Calculated properties

Compound & Case & Method & Remark & Result \\
\hline
surface decomposition of CH$_{3}$F* to CH$_{3}$* + F* on the Si termination of Mo$_{3}$Si(110) & - & RPBE//rev-vdW-DF2 & a structure isn't fully relaxed & energy of the activated complex relative to the reactant in the gas phase 1.00 eV \\
β-Si3N4(0001) with 6.0 NH2 and 6.0 NH per nm² & reaction N-AlMe(OiPr)* + NH3 → N-Al(NH2)(OiPr)* + CH4 (co-reactant's ligand exchange; following N-H* + AlMe2(OiPr) → N-AlMe(OiPr)* + CH4; the grafted Al is bonded to one N and two NH2 of the surface), 1.50 nm² cell & transition-state theory on ωB97M-V//r2SCAN+rVV10 & r2SCAN+rVV10 missed its lab check on barriers; a lower path may exist & base-10 logarithm of the per-site rate (s⁻¹, per free site) of barrier crossing from the gas at 1 Torr and 100 °C -10.1; base-10 logarithm of the per-site rate (s⁻¹, per free site) of barrier crossing from the gas at 1 Torr and 200 °C -7.2; base-10 logarithm of the per-site rate (s⁻¹, per free site) of barrier crossing from the gas at 1 Torr and 300 °C -5.4; base-10 logarithm of the per-site rate (s⁻¹, per free site) of barrier crossing from the gas at 1 Torr and 400 °C -4.0; log10 k (s⁻¹) for barrier crossing from the adsorbed state, 100 °C -4.4; log10 k (s⁻¹) for barrier crossing from the adsorbed state, 200 °C -0.8 \\